DFT results

Q: What does r²SCAN+rVV10 give for Sb3B4N7 (space group Cm, monoclinic) (at 2 GPa)?
A: The theoretical density is 5.221 g cm⁻³, the mean nearest-neighbor separation is 1.556 Å and the average of the 3 shortest interatomic distances from the Sb site is 2.158 Å.

Q: What does DFT-PBEsol give for TlGaPAs (space group R3m)?
A: The theoretical density is 6.351 g cm⁻³, the mean nearest-neighbor separation is 2.439 Å, the unit-cell parameter a is 4.126 Å, the unit cell dimension c is 20.21 Å and the average of the 4 shortest interatomic distances from the Tl site is 2.593 Å.